DFT results

Formula & Symmetry & Method & Result \\
\hline
tetragonal ordered Hf0.25Zr0.25Ti0.5O2 & P422 & PBEsol & calculated smallest direct gap 3.031 eV \\
rhombohedral La2FeTe & R-3m & PBEsol & lowest optical phonon at the zone centre (negative if imaginary) 16.69 cm⁻¹ \\
Rb2WBr2I4 & I4/mmm & r2SCAN & formation energy -1.1 eV/atom \\
MgSbTe2Br & C2/m & PET-OMAD-S (machine-learned potential) & volume 31 Å³/atom \\